First-principles data

Fe3Co4Ga (P4/mmm)
functional: r²SCAN
ρλ along the worst axis: 14.9 ×10⁻¹⁶ Ω m²
degree of transport spin polarisation: 98 %

Sc2TiPt9 (P4/mmm)
functional: r²SCAN
ρλ along the worst axis: 16.7 ×10⁻¹⁶ Ω m²